Simulation summary

- bare Co(0001) versus methylated amorphous SiO₂ (a model of SiOCH), with 2.8 Si-CH₃ and 1.4 OH per nm², initial uptake of bis(ethylcyclopentadienyl)ruthenium with no inhibitor, precursor gas at 10 Pa: transition-state theory on optB88-vdW//r2SCAN+rVV10 (no better than guessing on published processes) (remark: r2SCAN+rVV10 missed its lab check on sticking probabilities; first steps on ideal surfaces, not a film's selectivity; one patch of a glass that a learned potential made; the slab may have a lower form; this approach missed its lab check on selectivity; uptake on Co(0001) may be too high; uptake on SiOCH may be too high) log10(R_Co(0001)/R_SiOCH) for uptake at 250 °C 14.1, log10(R_Co(0001)/R_SiOCH) for uptake at 350 °C 11.1